We ran r²SCAN on an In atom (bonded to 6 O at 2.06 to 2.31 Å) in amorphous In-Ga-Zn oxide (In:Ga:Zn = 2:1:3) (defect-free, quenched sample 6) (remark: such values missed their lab check, which had only other elements; a learned potential made the glass) and found that its quadrupole coupling C_Q of ¹¹⁵In is -164 MHz and its field-gradient asymmetry η is 0.36.
When an In atom (bonded to 6 O; 3.15 Å from the defect) at interstitial H (charge -1; as a hydroxyl; nearest metals In at 2.6 Å, In at 2.6 Å, In at 2.7 Å, In at 2.7 Å and In at 3.1 Å) in amorphous ternary oxide containing indium and gallium in a mole ratio of 3 to 1 is calculated with LAK on r²SCAN geometries (remark: such values missed their lab check, which had only other elements; a learned potential made the glass; metals trap two of the electrons, and in HSE06 such forms are almost never as stable as charge +1; includes a lasting rearrangement of the glass), the quadrupole coupling C_Q of ¹¹⁵In is -226 MHz.
When an In atom (bonded to 5 O; 3.49 Å from the defect) at interstitial H (charge -1; as H on metal; nearest metals In at 1.7 Å, Zn at 2.2 Å, Ga at 3.0 Å, In at 3.1 Å and In at 3.5 Å) in amorphous In-Ga-Zn oxide (In:Ga:Zn = 10:1:1) is calculated with HSE06 on r²SCAN geometries (remark: such values missed their lab check, which had only other elements; a learned potential made the glass; usually not the lowest form at this charge; includes a lasting rearrangement of the glass), the quadrupole coupling C_Q of ¹¹⁵In is -314 MHz.
When an In atom (bonded to 6 O at 2.07 to 2.57 Å) in a-In2O3 (non-defective cell, melt-quench realization 6) is calculated with r²SCAN (remark: such values missed their lab check, which had only other elements; a learned potential made the glass), the quadrupole coupling C_Q of ¹¹⁵In is -171 MHz and the field-gradient asymmetry η is 0.61.
When an In atom (bonded to 6 O at 2.08 to 2.65 Å) in amorphous oxide with a metal composition of In:Ga:Zn = 3:1:1 (non-defective cell, melt-quench realization 6) is calculated with HSE06 on r²SCAN geometries (remark: such values missed their lab check, which had only other elements; a learned potential made the glass), the quadrupole coupling C_Q of ¹¹⁵In is -269 MHz.
When an In atom (bonded to 6 O at 2.14 to 2.26 Å) in amorphous ternary oxide containing indium and zinc in a mole ratio of 2 to 1 (non-defective cell, melt-quench realization 3) is calculated with r²SCAN (remark: such values missed their lab check, which had only other elements; a learned potential made the glass), the quadrupole coupling C_Q of ¹¹⁵In is 149 MHz and the field-gradient asymmetry η is 0.63.
We ran r²SCAN on an In atom (bonded to 6 O; 2.71 Å from the defect) at interstitial H (charge -1; as a hydroxyl; nearest metals Ga at 2.4 Å, In at 2.5 Å, In at 2.7 Å, In at 2.9 Å and In at 3.0 Å) in amorphous ternary oxide containing indium and gallium in a mole ratio of 2 to 1 (remark: such values missed their lab check, which had only other elements; a learned potential made the glass; the structure isn't a minimum in HSE06; it may ionize in a larger cell; metals trap two of the electrons, and in HSE06 such forms are almost never as stable as charge +1) and found that its quadrupole coupling C_Q of ¹¹⁵In is 343 MHz and its field-gradient asymmetry η is 0.30.
We ran r²SCAN on an In atom (with a share of the trapped electrons; neighbours O at 2.15, 2.26, 2.28 and 2.31 Å; nearest metal Zn at 2.63 Å; 3.48 Å from the defect) at interstitial H (charge -1; as a hydroxyl; nearest metals Zn at 2.5 Å, Zn at 2.5 Å, In at 2.6 Å, In at 2.9 Å and In at 3.1 Å) in amorphous In-Zn oxide (In:Zn = 1:1) (remark: such values missed their lab check, which had only other elements; a learned potential made the glass; it may ionize in a larger cell; metals trap two of the electrons, and in HSE06 such forms are almost never as stable as charge +1; includes a lasting rearrangement of the glass) and found that its quadrupole coupling C_Q of ¹¹⁵In is -231 MHz and its field-gradient asymmetry η is 0.24.
We ran LAK on r²SCAN geometries on an In atom (bonded to 6 O; 3.08 Å from the defect) at interstitial H (charge -1; as H on metal; nearest metals Zn at 1.6 Å, In at 2.2 Å, Zn at 2.4 Å, In at 3.1 Å and Zn at 3.1 Å) in amorphous In-Zn oxide (In:Zn = 1:2) (remark: such values missed their lab check, which had only other elements; a learned potential made the glass; usually not the lowest form at this charge) and found that its quadrupole coupling C_Q of ¹¹⁵In is 191 MHz.
We ran r²SCAN on an In atom (with a share of the trapped electrons; neighbours O at 2.07, 2.22 and 2.28 Å; nearest metal Zn at 3.05 Å; 2.08 Å from the defect) at an O vacancy holding one H (charge -1; as H on metal; the missing O was bonded to 3 In and 1 Zn; nearest metals In at 2.1 Å, In at 2.1 Å, In at 2.4 Å, Zn at 2.4 Å and Zn at 3.0 Å) in a-InGaZnO4 (remark: such values missed their lab check, which had only other elements; a learned potential made the glass; it may ionize in a larger cell; metals trap two of the electrons, and in HSE06 such forms are almost never as stable as charge +1) and found that its quadrupole coupling C_Q of ¹¹⁵In is -351 MHz and its field-gradient asymmetry η is 0.36.
We ran r²SCAN on an In atom (bonded to 6 O; 2.48 Å from the defect) at an O vacancy (charge +2; the missing O was bonded to 3 In and 1 Ga; nearest metals In at 2.0 Å, In at 2.1 Å, Ga at 2.3 Å, In at 2.5 Å and Ga at 3.3 Å) in amorphous ternary oxide containing indium and gallium in a mole ratio of 1 to 1 (remark: such values missed their lab check, which had only other elements; a learned potential made the glass) and found that its quadrupole coupling C_Q of ¹¹⁵In is -263 MHz and its field-gradient asymmetry η is 0.69.
When an In atom (bonded to 5 O; 2.56 Å from the defect) at interstitial H (charge +1; as a hydroxyl; nearest metals In at 2.5 Å, In at 2.6 Å, In at 2.7 Å, Ga at 2.7 Å and Zn at 3.0 Å) in amorphous In-Ga-Zn oxide (In:Ga:Zn = 5:1:6) is calculated with r²SCAN (remark: such values missed their lab check, which had only other elements; a learned potential made the glass), the quadrupole coupling C_Q of ¹¹⁵In is 168 MHz and the field-gradient asymmetry η is 0.77.